Calculated properties

According to vdW-DF-C09, Mg₂Hg₂S₃Te (R3m, rhombohedral) has a volume per atom of 26.3 Å3/atom.

According to EAM (force field), Co₃Ni₇ (Amm2, orthorhombic) (+2% strain applied along the [100] axis) has a strain energy of 3.871 meV/atom and a σ_uniaxial (tensile > 0) of 5.820 GPa.

According to BLYP, Zn2N (P42/mnm) has a volume per atom of 13.7 Å3/atom.

At the GLLB-SC level, Na₄Y₂ScInS₈ (C2/m, monoclinic) (+3% equibiaxial strain in (100)) shows a theoretical energy band gap of 2.64 eV.

According to PBEsol, Ba₂TcS₄ (I4/mmm, tetragonal) has a ΔE_f of -1.38 eV per atom.

At the sX-LDA level, Cs₂SiF₆ (Fm-3m, cubic) ((111) biaxial strain, ε_∥ = +2%, ε_⊥ = 0) shows a theoretical minimum direct energy gap of 9.095 eV.

At the HSE06+D3 level, In₃GaTeSe₃ (R3m, rhombohedral) (under uniaxial strain of -2.4% in the [11-20] direction, other dimensions fixed) shows an average nearest-neighbor distance of 2.636 Å, a shortest Se nearest-neighbour distance of 2.522 Å and a largest Se–ligand distance in the first coordination shell of 2.637 Å.

According to PET-OMat-S (machine-learned potential), Cr₃Ru₄Zn (R-3m, rhombohedral) has a bulk modulus K of 221 GPa.

At the PET-OMat-S (machine-learned potential) level, CrCoPt₆ (P4mm, tetragonal) shows a volume per atom of 14.7 Å3/atom.

At the r²SCAN+D3(BJ) level, C3H7PO2 (P-1) (at 2 GPa) shows a volume per atom of 8.8 Å3/atom.

According to rev-vdW-DF2, Mo₃S₄Se₂ (Cm, monoclinic) (under an applied pressure of 6 GPa) has a volume per atom of 17.0 Å3/atom.

At the TM level, Sc₄ZrCd₅ (P4/mmm, tetragonal) (remark: doubtful: the cell isn't fully relaxed) shows a volume per atom of 21.4 Å3/atom.

At the PET-OMat-S (machine-learned potential) level, Pd8Zn2Bi (C2/m) (remark: without LO-TO splitting) shows a highest optical phonon frequency at Γ of 202 cm⁻¹.

According to Stillinger-Weber (force field), Cd₃Zn₃S₂Te₄ (P3m1, trigonal) has a Voigt–Reuss–Hill shear modulus of 24.00 GPa, a VRH Young's modulus of 62.83 GPa, a C11 of 85.07 GPa, a C12 of 39.90 GPa, a C13 of 36.88 GPa and a C33 of 96.87 GPa.

At the HSE06 level, In₂AlSe₄ (P-42c, tetragonal) shows an average DOS within approximately ±0.4 eV of the Fermi level of 0.288 states/eV per atom.

At the HSE06 level, Sc3UCo6Ge2 (P3m1) (+2% biaxial strain in the (0001) plane) shows an average DOS within approximately ±0.4 eV of the Fermi level of 0.505 states/eV per atom, a strain energy of 7.196 meV/atom and a direction-averaged in-plane stress σ_ip (positive for tension) of 4.061 GPa.

According to AM05, Li₂SnGeSe₄ (I-42m, tetragonal) has a volume per atom of 22.9 Å3/atom.

According to PBEsol+SOC, MnAl2Ge (Cmcm) (spins ferromagnetic) has a theoretical energy band gap of 0.00 eV.

According to SevenNet-l3i5 (machine-learned potential), Zn₂Ga₂N₂SO (Pm, monoclinic) has a Voigt–Reuss–Hill shear modulus of 47.65 GPa, a VRH Young's modulus of 126.0 GPa, a Hill-averaged Poisson ratio of 0.323, a polycrystalline longitudinal elastic wave velocity v_l of 5.918 km/s, a polycrystalline transverse sound velocity of 3.028 km/s and an elastic-constant Debye temperature T_D of 420.7 K.

At the PBEsol level, V₄CrNi₃ (P4/mmm, tetragonal) shows a ρ_calc of 7.604 g cm⁻³, an average nearest-neighbor distance of 2.482 Å, a lattice parameter along the a axis of 3.001 Å, a lattice parameter c of 10.47 Å and a mean first-shell distance at the Ni site of 2.618 Å.

Experiment gives FePd3 (Cu3Au type, Pm-3m) at ambient pressure a saturation moment per atom of 1 μB (approximate value). According to r²SCAN-L, L12 FePd3 (Pm-3m) (at 2.5 GPa) has a magnetic moment of 1.07 μB/atom.

At the PBEsol level, Sc2IrCoGa4 (Amm2) (+1% biaxial strain in the (001) plane) shows an average DOS within approximately ±0.2 eV of the Fermi level of 0.669 states/eV per atom, a strain energy of 1.949 meV/atom and a direction-averaged in-plane stress σ_ip (positive for tension) of 2.184 GPa.

At the rVV10 level, C₇H₅IO₂ (P2₁, monoclinic) (under an applied pressure of 3 GPa) shows a theoretical energy band gap of 1.74 eV.

According to EAM (force field), CoCu₂ (P-3m1, trigonal) (remark: without LO-TO splitting) has a highest optical phonon frequency at Γ of 255 cm⁻¹.

At the r²SCAN+D3(BJ) level, C₂H₃As (Cmc2₁, orthorhombic) shows a volume per atom of 13.9 Å3/atom.

At the SevenNet-l3i5 (machine-learned potential) level, NaNdO₂ (R-3m, rhombohedral) shows a C44 of 25.03 GPa, a Hill-averaged Poisson ratio of 0.272, a polycrystalline longitudinal elastic wave velocity v_l of 4.888 km/s, a polycrystalline transverse sound velocity of 2.734 km/s and an elastic-constant Debye temperature T_D of 361.2 K.

According to mBJ, TiSiO4 (Pmmm) (remark: doubtful) has an electron band mass of 0.82 m0.

According to PBEsol, NaNbWO₆ (P-42₁m, tetragonal) (-0.5% equibiaxial strain in (001)) has an electron band mass of 0.86 m0.

At the N12 level, Co₂Ga₂Ge (P-3m1, trigonal) (+1% equibiaxial strain in (0001)) shows a volume per atom of 13.3 Å3/atom.

According to HSE06, HgMgTe₂ (P3m1, trigonal) has a theoretical energy band gap of 1.03 eV.

At the PBEsol level, NaTaF₆ (P4₂/mcm, tetragonal) shows a volume per atom of 14.1 Å3/atom.

According to r2SCAN, RuMo₃ (P2₁/m, monoclinic) (under an applied pressure of 6 GPa) has a volume per atom of 15.0 Å3/atom.